Relaxed structures from a DFT study of interstitial B at the C core of the basal 90° Shockley partial in SiC (P63mc)

They can include metastable forms and reference structures, such as a clean host or a free molecule. Learned potentials proposed many of the starting structures, and made any amorphous part.

The defect in the dipole's cell (BC448Si448, charge +1), relaxed in r2SCAN:
897
Lattice="19.5527 -20.1928 -1.5565 17.7566 20.1928 1.5522 0 0 12.3107" pbc="T T T"
C 8.882 -5.49 -0.054
Si 8.865 -2.46 -0.105
C 17.576 -17.964 -0.012
Si 19.365 -17.341 -0.006
C 19.453 -15.448 -0.008
Si 15.938 -14.793 -0.01
Si 21.24 -14.823 -0.008
C 15.97 -12.902 -0.011
C 21.283 -12.922 -0.011
Si 14.206 -12.272 -0.012
Si 19.511 -12.287 -0.011
Si 24.852 -12.311 -0.018
C 14.204 -10.397 -0.013
C 19.521 -10.395 -0.012
C 24.866 -10.401 -0.014
Si 12.429 -9.786 -0.014
Si 17.744 -9.765 -0.012
Si 23.084 -9.757 -0.012
Si 28.433 -9.763 -0.016
C 12.411 -7.908 -0.019
C 17.723 -7.872 -0.013
C 23.077 -7.846 -0.011
C 28.441 -7.834 -0.009
Si 8.881 -7.349 -0.031
Si 14.174 -7.282 -0.013
Si 19.493 -7.241 -0.012
Si 24.859 -7.2 -0.01
Si 30.233 -7.207 -0.017
C 14.134 -5.402 -0.012
C 19.44 -5.351 -0.012
C 24.831 -5.288 -0.005
C 30.259 -5.29 -0.021
Si 10.636 -4.864 -0.025
Si 5.396 -4.819 -0.011
Si 15.883 -4.749 -0.012
Si 21.207 -4.707 -0.012
Si 32.078 -4.69 -0.011
Si 26.62 -4.619 0.03
C 10.618 -2.996 -0.035
C 5.475 -2.929 -0.002
C 15.785 -2.856 -0.008
C 21.093 -2.811 -0.015
C 32.159 -2.784 -0.015
Si 14.008 -2.257 -0.003
Si 3.769 -2.243 0.022
Si 19.278 -2.198 -0.011
Si 24.647 -2.116 0.009
Si 30.372 -2.107 -0.029
C 13.826 -0.364 0.016
C 19.071 -0.312 -0.009
C 36.002 -0.304 -0.003
C 26.566 -2.685 0.09
C 4.026 -0.35 0.085
Si 5.889 0.237 0.142
Si 12.069 0.269 0.086
Si 27.173 0.539 0.368
C 8.034 -3.067 1.427
Si 9.315 0.239 1.358
Si 25.085 0.536 1.4
C 8.96 2.107 1.449
C 20.226 -17.98 1.537
Si 22.032 -17.361 1.542
C 22.117 -15.466 1.533
C 16.805 -15.43 1.528
Si 23.916 -14.851 1.527
Si 18.582 -14.807 1.529
C 13.326 -12.879 1.528
C 18.623 -12.911 1.527
C 23.953 -12.94 1.524
Si 16.856 -12.28 1.527
Si 22.177 -12.295 1.527
C 11.549 -10.405 1.526
C 16.86 -10.396 1.526
C 22.192 -10.395 1.527
C 27.54 -10.411 1.523
Si 9.773 -9.805 1.524
Si 15.085 -9.774 1.526
Si 20.409 -9.762 1.527
Si 25.76 -9.756 1.525
C 9.763 -7.936 1.514
C 15.064 -7.89 1.524
C 20.393 -7.862 1.527
C 25.762 -7.834 1.528
Si 11.526 -7.317 1.522
Si 16.827 -7.256 1.526
Si 22.17 -7.227 1.527
Si 27.549 -7.189 1.534
C 6.241 -5.467 1.526
C 11.502 -5.445 1.521
C 16.776 -5.369 1.527
C 22.122 -5.332 1.528
C 27.557 -5.27 1.546
Si 8.011 -4.906 1.486
Si 13.241 -4.782 1.523
Si 18.533 -4.727 1.527
Si 23.896 -4.677 1.531
Si 29.383 -4.657 1.532
C 13.157 -2.886 1.525
C 18.42 -2.833 1.528
C 23.781 -2.782 1.533
C 29.453 -2.76 1.533
Si 11.382 -2.298 1.52
Si 16.623 -2.217 1.534
Si 21.947 -2.175 1.528
Si 33.111 -2.173 1.528
C 16.412 -0.33 1.549
C 21.703 -0.293 1.526
C 33.355 -0.28 1.502
Si 19.908 0.329 1.533
Si 35.153 0.337 1.526
Si 29.924 0.396 1.524
C 14.392 2.18 1.54
C 19.734 2.221 1.535
C 24.915 2.388 1.549
Si 10.758 2.764 1.518
Si 16.168 2.826 1.537
Si 21.478 2.866 1.535
Si 31.857 2.896 1.544
C 5.247 4.694 1.541
C 10.691 4.657 1.527
C 16.074 4.714 1.537
C 21.401 4.751 1.542
C 31.921 4.783 1.543
Si 7.053 5.307 1.515
Si 12.475 5.319 1.535
Si 17.846 5.357 1.539
Si 23.152 5.405 1.55
Si 28.428 5.461 1.548
C 7.078 7.226 1.528
C 12.445 7.225 1.537
C 17.801 7.251 1.541
C 23.121 7.284 1.547
C 28.427 7.326 1.542
Si 10.656 7.853 1.535
Si 16.016 7.871 1.541
Si 21.344 7.887 1.544
Si 26.652 7.918 1.548
C 10.658 9.769 1.54
C 16.007 9.764 1.543
C 21.328 9.765 1.543
C 26.644 9.781 1.539
Si 14.229 10.402 1.543
Si 19.557 10.395 1.544
Si 24.867 10.384 1.542
C 14.249 12.307 1.547
C 19.568 12.286 1.546
C 24.864 12.255 1.539
Si 16.036 12.929 1.547
Si 21.341 12.895 1.545
C 21.38 14.778 1.549
C 2.876 -2.874 1.552
Si 6.344 -2.368 1.556
Si 27.662 -2.093 1.606
C 11.126 -0.401 1.554
C 1.33 -0.318 1.558
Si 3.131 0.301 1.581
Si 14.602 0.29 1.577
C 3.347 2.192 1.558
C 30.083 2.29 1.558
Si 5.173 2.795 1.556
Si 26.666 2.993 1.6
C 26.668 4.849 1.573
C 16.09 14.823 1.551
Si 17.884 15.448 1.553
C 17.995 17.344 1.561
Si 16.247 17.994 1.555
C 28.155 -0.239 1.737
C 6.72 -0.535 1.795
C 8.239 -0.547 2.577
Si 8.789 -2.371 2.947
C 8.875 -5.488 3.036
Si 10.612 -4.831 3.05
Si 24.689 -2.12 3.041
C 24.419 -0.237 2.997
C 30.817 -0.249 3.015
Si 22.566 0.36 3.043
Si 7.928 2.73 3.001
C 7.952 4.644 3.035
C 17.57 -17.963 3.067
Si 19.36 -17.339 3.072
C 19.45 -15.447 3.069
Si 15.949 -14.78 3.068
Si 21.237 -14.821 3.069
C 15.977 -12.894 3.067
C 21.281 -12.92 3.066
Si 14.208 -12.274 3.068
Si 19.51 -12.287 3.067
Si 24.854 -12.311 3.06
C 14.206 -10.4 3.065
C 19.52 -10.395 3.066
C 24.867 -10.401 3.064
Si 12.432 -9.79 3.063
Si 17.742 -9.766 3.065
Si 23.085 -9.757 3.065
Si 28.432 -9.761 3.064
C 12.416 -7.917 3.056
C 17.721 -7.873 3.065
C 23.078 -7.847 3.066
C 28.441 -7.833 3.073
Si 8.881 -7.347 3.054
Si 14.174 -7.281 3.059
Si 19.492 -7.242 3.065
Si 24.86 -7.201 3.067
Si 30.233 -7.207 3.075
C 14.131 -5.4 3.057
C 19.438 -5.352 3.066
C 24.834 -5.291 3.067
C 30.26 -5.291 3.084
Si 5.395 -4.826 3.078
Si 15.877 -4.745 3.064
Si 21.204 -4.709 3.066
Si 32.084 -4.698 3.075
Si 26.623 -4.622 3.074
C 5.476 -2.947 3.096
C 10.564 -2.931 3.051
C 15.771 -2.85 3.066
C 21.087 -2.816 3.066
C 32.178 -2.803 3.079
C 26.574 -2.689 3.077
Si 3.766 -2.251 3.094
Si 13.981 -2.247 3.073
Si 19.274 -2.199 3.067
Si 30.41 -2.112 3.07
C 3.955 -0.352 3.122
C 13.702 -0.363 3.118
C 19.06 -0.314 3.064
C 35.991 -0.302 3.078
Si 0.49 0.321 3.099
Si 17.267 0.314 3.075
Si 32.558 0.362 3.053
C 6.062 2.129 3.081
C 11.667 2.121 3.08
C 17.081 2.206 3.072
C 22.361 2.247 3.076
C 32.708 2.257 3.077
C 27.528 2.379 3.147
Si 13.463 2.787 3.081
Si 18.837 2.846 3.072
Si 24.077 2.931 3.098
Si 34.482 2.873 3.078
Si 29.278 3.001 3.092
C 13.381 4.681 3.074
C 18.747 4.732 3.076
C 24.035 4.803 3.099
C 29.301 4.854 3.082
Si 9.759 5.281 3.065
Si 15.164 5.338 3.077
Si 20.507 5.375 3.08
Si 25.786 5.447 3.106
Si 31.07 5.439 3.082
C 9.759 7.205 3.073
C 15.124 7.239 3.079
C 20.465 7.263 3.082
C 25.772 7.314 3.091
Si 7.978 7.862 3.071
Si 13.335 7.861 3.079
Si 18.686 7.879 3.08
Si 23.996 7.904 3.086
Si 29.311 7.922 3.082
C 13.332 9.766 3.082
C 18.672 9.765 3.082
C 23.983 9.772 3.081
Si 11.553 10.418 3.08
Si 16.898 10.399 3.082
Si 22.209 10.387 3.082
C 11.567 12.341 3.084
C 16.915 12.296 3.085
C 22.211 12.266 3.083
Si 18.695 12.916 3.086
Si 23.982 12.859 3.079
Si 13.364 12.95 3.084
C 13.408 14.85 3.086
C 18.746 14.806 3.09
Si 20.528 15.424 3.092
Si 15.216 15.466 3.089
C 15.322 17.365 3.091
Si 18.898 17.977 3.101
Si 5.744 0.238 3.173
Si 11.823 0.225 3.168
Si 27.876 0.566 3.442
Si 8.306 0.211 4.356
C 8.045 -3.013 4.527
Si 29.968 0.542 4.472
C 8.789 2.078 4.521
C 20.223 -17.978 4.61
Si 22.028 -17.356 4.615
C 22.116 -15.463 4.607
C 16.803 -15.433 4.607
Si 18.581 -14.808 4.609
Si 23.914 -14.847 4.601
C 13.323 -12.886 4.607
C 18.622 -12.912 4.607
C 23.953 -12.938 4.599
Si 16.856 -12.279 4.607
Si 22.177 -12.294 4.604
C 11.551 -10.406 4.603
C 16.86 -10.395 4.605
C 22.191 -10.395 4.604
C 27.539 -10.412 4.6
Si 9.774 -9.809 4.601
Si 15.085 -9.772 4.603
Si 20.41 -9.761 4.604
Si 25.76 -9.755 4.603
C 9.766 -7.945 4.59
C 15.062 -7.887 4.6
C 20.395 -7.86 4.604
C 25.761 -7.832 4.607
Si 11.528 -7.322 4.589
Si 16.826 -7.256 4.602
Si 22.172 -7.224 4.605
Si 27.544 -7.18 4.612
C 6.25 -5.466 4.607
C 11.505 -5.454 4.58
C 16.774 -5.369 4.602
C 22.129 -5.326 4.604
C 27.535 -5.246 4.624
Si 8.012 -4.876 4.571
Si 13.248 -4.796 4.598
Si 18.531 -4.727 4.604
Si 23.907 -4.67 4.604
Si 29.338 -4.606 4.609
C 2.876 -2.868 4.631
C 13.179 -2.913 4.602
C 18.417 -2.833 4.604
C 23.815 -2.767 4.595
C 29.336 -2.631 4.605
Si 11.411 -2.364 4.62
Si 6.359 -2.304 4.63
Si 16.62 -2.216 4.604
Si 21.96 -2.173 4.597
Si 33.121 -2.174 4.61
C 1.345 -0.318 4.646
C 16.419 -0.329 4.607
C 21.707 -0.293 4.572
C 33.354 -0.282 4.607
Si 14.611 0.289 4.618
Si 19.912 0.329 4.59
Si 35.149 0.338 4.618
Si 25.125 0.387 4.597
C 3.361 2.188 4.642
C 14.408 2.181 4.609
C 19.73 2.221 4.608
C 24.962 2.286 4.63
C 30.141 2.393 4.621
Si 10.685 2.687 4.597
Si 5.192 2.784 4.639
Si 16.174 2.828 4.61
Si 21.472 2.867 4.612
Si 31.891 2.939 4.618
C 10.656 4.618 4.607
C 5.253 4.687 4.622
C 16.078 4.715 4.614
C 21.399 4.752 4.618
C 26.665 4.836 4.648
C 31.94 4.811 4.619
Si 7.06 5.298 4.596
Si 12.456 5.298 4.611
Si 17.848 5.359 4.616
Si 23.146 5.418 4.626
Si 28.428 5.45 4.631
C 7.08 7.221 4.607
C 12.437 7.215 4.615
C 17.802 7.252 4.619
C 23.117 7.292 4.624
C 28.427 7.319 4.623
Si 10.654 7.855 4.613
Si 16.017 7.872 4.617
Si 21.342 7.89 4.621
Si 26.653 7.916 4.626
C 10.657 9.771 4.618
C 16.007 9.765 4.62
C 21.326 9.766 4.621
C 26.644 9.778 4.617
Si 14.229 10.405 4.62
Si 19.556 10.395 4.621
Si 24.868 10.382 4.62
C 14.248 12.31 4.623
C 19.566 12.285 4.624
C 24.864 12.253 4.617
Si 16.036 12.93 4.624
Si 21.34 12.894 4.624
C 16.089 14.824 4.627
C 21.378 14.775 4.628
Si 17.883 15.449 4.63
C 17.994 17.348 4.638
Si 16.243 17.994 4.633
Si 27.382 -2.065 4.672
C 6.563 -0.406 4.723
Si 3.161 0.298 4.675
Si 26.672 2.975 4.674
C 11.014 -0.534 4.82
C 26.898 -0.233 4.798
C 9.473 -0.555 5.547
Si 8.969 -2.388 5.99
C 17.575 -17.964 6.143
Si 19.364 -17.341 6.149
C 19.453 -15.448 6.147
Si 15.938 -14.793 6.145
Si 21.24 -14.823 6.147
C 15.97 -12.902 6.144
C 21.283 -12.921 6.144
Si 14.206 -12.273 6.143
Si 19.511 -12.287 6.144
Si 24.852 -12.31 6.138
C 14.205 -10.398 6.142
C 19.521 -10.395 6.143
C 24.866 -10.401 6.142
Si 12.43 -9.788 6.141
Si 17.744 -9.765 6.143
Si 23.084 -9.756 6.143
Si 28.433 -9.762 6.14
C 12.412 -7.912 6.136
C 17.722 -7.872 6.141
C 23.077 -7.846 6.144
C 28.441 -7.834 6.146
Si 8.881 -7.356 6.126
Si 14.173 -7.282 6.14
Si 19.493 -7.242 6.142
Si 24.859 -7.2 6.146
Si 30.233 -7.207 6.138
C 8.887 -5.504 6.103
C 14.132 -5.402 6.14
C 19.441 -5.351 6.141
C 30.259 -5.29 6.135
Si 10.642 -4.888 6.135
Si 5.397 -4.818 6.143
Si 15.88 -4.748 6.141
Si 21.207 -4.707 6.142
Si 32.078 -4.69 6.144
C 10.651 -3.055 6.144
C 15.781 -2.856 6.144
C 21.095 -2.812 6.137
C 32.159 -2.784 6.14
Si 13.999 -2.252 6.143
Si 19.28 -2.198 6.139
Si 30.372 -2.107 6.127
C 19.079 -0.312 6.137
C 24.24 -0.262 6.101
C 30.638 -0.216 6.079
Si 17.276 0.314 6.141
Si 22.499 0.351 6.124
Si 32.491 0.372 6.125
C 11.699 2.122 6.129
C 17.083 2.206 6.148
C 22.352 2.246 6.147
Si 7.949 2.724 6.105
Si 13.48 2.8 6.139
Si 18.839 2.844 6.15
C 7.958 4.643 6.133
C 13.389 4.69 6.148
Si 9.76 5.285 6.143
Si 7.978 7.863 6.148
C 24.831 -5.288 6.15
Si 26.62 -4.619 6.185
C 5.475 -2.931 6.151
C 26.566 -2.685 6.245
Si 3.772 -2.241 6.175
Si 24.648 -2.116 6.164
C 13.803 -0.363 6.158
C 4.031 -0.347 6.237
C 35.998 -0.304 6.15
Si 12.005 0.231 6.19
Si 0.48 0.323 6.168
C 6.093 2.14 6.196
C 32.696 2.258 6.156
C 27.517 2.356 6.226
Si 24.071 2.935 6.152
Si 29.269 2.949 6.175
Si 34.478 2.869 6.16
C 18.748 4.731 6.155
C 24.032 4.804 6.157
C 29.295 4.823 6.168
Si 15.168 5.342 6.151
Si 20.508 5.374 6.158
Si 25.786 5.444 6.18
Si 31.064 5.427 6.16
C 9.76 7.209 6.151
C 15.127 7.241 6.155
C 20.466 7.263 6.16
C 25.771 7.312 6.167
Si 13.337 7.861 6.152
Si 18.687 7.879 6.158
Si 23.996 7.903 6.163
Si 29.312 7.922 6.159
C 13.334 9.764 6.157
C 18.672 9.765 6.16
C 23.983 9.77 6.159
Si 11.555 10.414 6.158
Si 16.898 10.399 6.16
Si 22.21 10.388 6.16
C 11.572 12.33 6.163
C 16.915 12.297 6.163
C 22.213 12.268 6.161
Si 13.366 12.948 6.164
Si 18.695 12.917 6.164
Si 23.986 12.861 6.158
C 13.413 14.846 6.168
C 18.745 14.807 6.168
Si 20.528 15.427 6.17
Si 15.218 15.465 6.168
C 15.327 17.363 6.171
Si 18.899 17.979 6.181
Si 5.902 0.245 6.297
Si 27.173 0.539 6.524
Si 9.418 0.21 7.39
C 8.063 -3.026 7.537
Si 8.022 -4.88 7.62
Si 25.084 0.535 7.556
C 8.979 2.095 7.584
C 20.226 -17.981 7.692
Si 22.031 -17.362 7.696
C 22.117 -15.467 7.688
C 16.805 -15.431 7.684
Si 23.916 -14.851 7.682
Si 18.582 -14.807 7.684
C 13.327 -12.879 7.683
C 18.623 -12.911 7.683
C 23.953 -12.941 7.68
Si 16.856 -12.28 7.682
Si 22.177 -12.295 7.682
C 11.55 -10.406 7.682
C 16.861 -10.396 7.681
C 22.191 -10.395 7.682
C 27.54 -10.412 7.678
Si 9.773 -9.806 7.681
Si 15.086 -9.775 7.68
Si 20.409 -9.762 7.682
Si 25.761 -9.756 7.681
C 9.765 -7.939 7.671
C 15.065 -7.891 7.677
C 20.393 -7.862 7.682
C 25.763 -7.835 7.684
Si 11.53 -7.324 7.681
Si 16.828 -7.257 7.68
Si 22.17 -7.227 7.683
Si 27.549 -7.189 7.689
C 6.251 -5.457 7.678
C 11.51 -5.46 7.683
C 16.779 -5.371 7.679
C 22.122 -5.332 7.683
C 27.557 -5.27 7.701
Si 13.247 -4.788 7.678
Si 18.536 -4.728 7.68
Si 23.896 -4.677 7.686
Si 29.383 -4.657 7.688
C 2.87 -2.876 7.7
C 13.177 -2.894 7.686
C 18.428 -2.834 7.679
C 23.781 -2.782 7.688
C 29.453 -2.76 7.688
Si 6.356 -2.364 7.692
Si 11.409 -2.311 7.667
Si 16.634 -2.217 7.678
Si 21.947 -2.176 7.683
Si 33.111 -2.173 7.684
C 11.191 -0.42 7.721
C 1.319 -0.318 7.706
C 16.444 -0.33 7.681
C 21.703 -0.293 7.68
C 33.354 -0.28 7.657
Si 3.114 0.304 7.72
Si 14.651 0.293 7.683
Si 19.909 0.329 7.686
Si 35.152 0.337 7.681
Si 29.925 0.395 7.68
C 3.343 2.194 7.71
C 14.407 2.184 7.683
C 19.733 2.221 7.689
C 30.083 2.29 7.714
C 24.914 2.387 7.704
Si 5.171 2.802 7.704
Si 10.768 2.765 7.657
Si 16.176 2.83 7.686
Si 21.478 2.866 7.69
Si 31.857 2.896 7.7
C 5.246 4.698 7.696
C 10.695 4.661 7.681
C 16.078 4.718 7.691
C 21.401 4.75 7.698
C 26.667 4.849 7.728
C 31.921 4.782 7.699
Si 7.053 5.308 7.668
Si 12.478 5.321 7.687
Si 17.849 5.359 7.693
Si 23.152 5.405 7.705
Si 28.428 5.46 7.703
C 7.078 7.226 7.685
C 12.446 7.227 7.692
C 17.802 7.253 7.696
C 23.121 7.284 7.703
C 28.428 7.326 7.698
Si 10.656 7.854 7.691
Si 16.017 7.873 7.695
Si 21.344 7.887 7.699
Si 26.652 7.917 7.704
C 10.658 9.77 7.696
C 16.007 9.765 7.698
C 21.328 9.765 7.699
C 26.644 9.778 7.696
Si 14.229 10.402 7.698
Si 19.557 10.395 7.699
Si 24.867 10.382 7.697
C 14.249 12.307 7.702
C 19.568 12.286 7.702
C 24.864 12.25 7.695
Si 16.036 12.929 7.703
Si 21.342 12.895 7.7
C 16.089 14.822 7.706
C 21.381 14.777 7.704
Si 17.882 15.448 7.708
C 17.992 17.344 7.714
Si 16.244 17.994 7.709
Si 27.662 -2.093 7.762
Si 26.665 2.993 7.756
C 6.721 -0.528 7.925
C 28.155 -0.239 7.892
C 8.256 -0.524 8.656
Si 8.793 -2.36 9.078
Si 7.94 2.721 9.129
C 17.571 -17.964 9.223
Si 19.361 -17.34 9.228
C 19.45 -15.448 9.225
Si 15.949 -14.78 9.223
Si 21.238 -14.822 9.225
C 15.977 -12.894 9.222
C 21.282 -12.921 9.222
Si 14.209 -12.274 9.223
Si 19.51 -12.287 9.222
Si 24.854 -12.313 9.216
C 14.207 -10.4 9.221
C 19.521 -10.395 9.221
C 24.868 -10.402 9.22
Si 12.433 -9.791 9.22
Si 17.743 -9.766 9.221
Si 23.085 -9.758 9.221
Si 28.433 -9.762 9.22
C 12.419 -7.919 9.216
C 17.722 -7.873 9.22
C 23.078 -7.847 9.222
C 28.441 -7.834 9.229
Si 8.88 -7.34 9.205
Si 14.178 -7.285 9.215
Si 19.492 -7.243 9.221
Si 24.86 -7.201 9.222
Si 30.233 -7.207 9.231
C 8.874 -5.474 9.183
C 14.141 -5.406 9.211
C 19.439 -5.353 9.221
C 24.834 -5.291 9.223
C 30.26 -5.291 9.239
Si 5.394 -4.825 9.224
Si 10.615 -4.834 9.199
Si 15.887 -4.749 9.217
Si 21.205 -4.709 9.221
Si 32.084 -4.698 9.23
Si 26.623 -4.622 9.23
C 5.471 -2.947 9.231
C 10.572 -2.928 9.2
C 15.795 -2.855 9.218
C 21.088 -2.817 9.221
C 32.179 -2.803 9.235
C 26.574 -2.689 9.233
Si 3.758 -2.254 9.237
Si 14.021 -2.247 9.211
Si 19.277 -2.2 9.221
Si 24.688 -2.12 9.197
Si 30.41 -2.112 9.226
C 13.829 -0.355 9.22
C 19.064 -0.316 9.219
C 35.99 -0.302 9.233
C 24.417 -0.237 9.153
C 30.817 -0.249 9.17
Si 12.041 0.259 9.186
Si 17.274 0.313 9.224
Si 22.563 0.36 9.2
Si 32.559 0.362 9.209
C 6.059 2.126 9.226
C 11.706 2.127 9.214
C 17.082 2.206 9.226
C 22.36 2.247 9.232
C 32.708 2.256 9.233
Si 13.49 2.805 9.227
Si 18.838 2.846 9.227
Si 34.482 2.872 9.234
Si 29.278 3.001 9.248
C 7.956 4.635 9.188
C 13.392 4.691 9.227
C 18.748 4.732 9.232
C 29.301 4.854 9.238
Si 9.762 5.277 9.215
Si 15.172 5.344 9.231
Si 20.508 5.375 9.235
Si 31.071 5.439 9.237
C 9.76 7.203 9.229
C 15.127 7.243 9.234
C 20.466 7.263 9.237
C 25.772 7.314 9.247
Si 7.978 7.861 9.226
Si 13.337 7.862 9.234
Si 18.687 7.88 9.235
Si 23.996 7.904 9.242
Si 29.312 7.921 9.238
C 13.332 9.766 9.237
C 18.672 9.765 9.237
C 23.983 9.771 9.237
Si 11.553 10.418 9.236
Si 16.898 10.399 9.237
Si 22.21 10.389 9.238
C 11.567 12.341 9.24
C 16.915 12.297 9.24
C 22.214 12.27 9.239
Si 18.694 12.916 9.241
Si 23.986 12.865 9.233
Si 13.364 12.95 9.24
C 13.407 14.85 9.241
C 18.744 14.805 9.245
Si 20.526 15.423 9.244
Si 15.216 15.466 9.244
C 15.321 17.365 9.246
C 3.921 -0.355 9.256
Si 5.689 0.241 9.276
Si 0.488 0.321 9.252
C 27.528 2.379 9.302
Si 24.076 2.931 9.254
C 24.034 4.802 9.255
Si 25.786 5.446 9.262
Si 18.893 17.977 9.253
Si 27.876 0.566 9.597
Si 8.146 0.255 10.453
Si 29.968 0.542 10.628
C 9.766 -7.936 10.743
Si 11.528 -7.316 10.746
C 11.509 -5.44 10.738
Si 8.005 -4.871 10.715
C 8.028 -3 10.667
Si 11.463 -2.413 10.736
C 21.703 -0.293 10.73
Si 19.907 0.328 10.75
C 8.786 2.057 10.676
Si 10.71 2.678 10.735
Si 7.061 5.291 10.749
C 20.226 -17.979 10.766
Si 22.03 -17.36 10.772
C 22.117 -15.466 10.762
C 16.803 -15.433 10.762
Si 23.916 -14.851 10.757
Si 18.582 -14.808 10.764
C 13.323 -12.885 10.762
C 18.622 -12.912 10.762
C 23.953 -12.941 10.755
Si 16.856 -12.28 10.762
Si 22.177 -12.296 10.759
C 11.55 -10.404 10.759
C 16.86 -10.395 10.761
C 22.192 -10.396 10.76
C 27.539 -10.414 10.755
Si 9.774 -9.805 10.756
Si 15.086 -9.773 10.759
Si 20.41 -9.761 10.76
Si 25.761 -9.756 10.758
C 15.064 -7.888 10.758
C 20.395 -7.86 10.76
C 25.761 -7.833 10.762
Si 16.828 -7.257 10.759
Si 22.172 -7.224 10.76
Si 27.544 -7.18 10.768
C 6.246 -5.462 10.759
C 16.777 -5.37 10.759
C 22.129 -5.326 10.76
C 27.535 -5.246 10.78
Si 13.265 -4.807 10.75
Si 18.534 -4.727 10.76
Si 23.907 -4.67 10.76
Si 29.338 -4.606 10.764
C 2.878 -2.868 10.784
C 13.216 -2.924 10.751
C 18.423 -2.834 10.761
C 23.814 -2.767 10.751
C 29.336 -2.631 10.76
Si 6.33 -2.308 10.765
Si 16.63 -2.218 10.763
Si 21.958 -2.173 10.754
Si 33.122 -2.174 10.766
Si 27.382 -2.065 10.828
C 11.415 -0.497 10.752
C 6.458 -0.405 10.821
C 1.343 -0.319 10.801
C 16.435 -0.331 10.768
C 33.355 -0.282 10.764
Si 3.155 0.295 10.828
Si 14.644 0.295 10.769
Si 35.151 0.338 10.775
Si 25.124 0.387 10.753
C 3.361 2.184 10.795
C 14.414 2.185 10.766
C 19.728 2.22 10.765
C 24.962 2.286 10.786
C 30.141 2.393 10.777
Si 5.193 2.779 10.791
Si 16.181 2.83 10.767
Si 21.471 2.866 10.768
Si 31.891 2.939 10.773
Si 26.672 2.975 10.83
C 10.66 4.606 10.757
C 5.255 4.682 10.776
C 16.081 4.717 10.769
C 21.398 4.752 10.774
C 26.665 4.836 10.804
C 31.94 4.811 10.775
Si 12.462 5.297 10.764
Si 17.85 5.36 10.771
Si 23.145 5.418 10.781
Si 28.428 5.45 10.786
C 7.081 7.216 10.762
C 12.437 7.213 10.77
C 17.803 7.253 10.774
C 23.117 7.292 10.78
C 28.427 7.32 10.779
Si 10.654 7.853 10.768
Si 16.019 7.874 10.773
Si 21.342 7.891 10.777
Si 26.653 7.916 10.782
C 10.658 9.769 10.773
C 16.007 9.766 10.776
C 21.327 9.767 10.776
C 26.644 9.779 10.774
Si 14.23 10.405 10.775
Si 19.556 10.396 10.777
Si 24.868 10.385 10.775
C 14.248 12.31 10.778
C 19.567 12.285 10.779
C 24.865 12.257 10.772
Si 16.036 12.93 10.779
Si 21.34 12.894 10.778
C 16.089 14.824 10.783
C 21.378 14.775 10.781
Si 17.883 15.449 10.785
C 17.993 17.348 10.792
Si 16.242 17.994 10.788
C 26.897 -0.233 10.953
B 10.117 -0.435 11.269
C 8.938 -0.575 12.011
C 30.639 -0.215 12.234
C 24.24 -0.262 12.256
Si 0.486 0.322 12.328
Si 17.265 0.313 12.312
Si 22.499 0.351 12.28
Si 32.492 0.372 12.281
C 11.703 2.124 12.288
C 17.079 2.205 12.31
C 22.351 2.246 12.303
C 32.696 2.258 12.311
Si 7.942 2.722 12.27
Si 13.489 2.807 12.297
Si 18.837 2.843 12.308
Si 24.071 2.935 12.307
Si 29.269 2.949 12.331
Si 34.478 2.869 12.315
C 7.959 4.637 12.287
C 13.389 4.691 12.305
C 18.747 4.73 12.311
C 24.032 4.804 12.313
C 29.294 4.823 12.324
Si 9.761 5.278 12.297
Si 15.17 5.343 12.307
Si 20.507 5.374 12.314
Si 25.786 5.444 12.336
Si 31.064 5.428 12.315
C 9.76 7.203 12.304
C 15.127 7.241 12.31
C 20.466 7.262 12.315
C 25.771 7.313 12.323
Si 7.978 7.86 12.303
Si 13.337 7.86 12.308
Si 18.686 7.879 12.314
Si 23.995 7.904 12.319
Si 29.311 7.923 12.315
C 13.334 9.763 12.312
C 18.672 9.765 12.315
C 23.983 9.772 12.314
Si 11.555 10.413 12.313
Si 16.898 10.399 12.315
Si 22.21 10.389 12.315
C 11.573 12.329 12.318
C 16.915 12.297 12.318
C 22.213 12.269 12.316
Si 13.366 12.947 12.319
Si 18.695 12.917 12.319
Si 23.985 12.863 12.312
C 13.414 14.846 12.323
C 18.746 14.807 12.323
Si 20.528 15.426 12.324
Si 15.219 15.465 12.323
C 15.328 17.363 12.327
Si 18.899 17.978 12.335
C 6.093 2.132 12.35
C 27.517 2.356 12.381
